Computed values

SrB2Se4 [I422] was studied in HSE06+D3, where its calculated band gap equals 2.45 eV.
Within HSE06, Li2MgZnN2 [#122] is found to have a calculated band gap of 2.77 eV.
Within r²SCAN, Fe2Co3Al [#164] is found to have a calculated band gap of 0.00 eV.
Within DD-RSH-CAM with spin-orbit coupling, AgInI4 [I-4] is found to have a calculated band gap of 3.46 eV.